Simulation summary

compound, symmetry, theory, mean phonon frequency (Sc) [cm-1], mean phonon frequency (Ni) [cm-1], mean phonon frequency (Sb) [cm-1]
half-Heusler ScNiSb, F-43m, r2SCAN, 223, 183, 146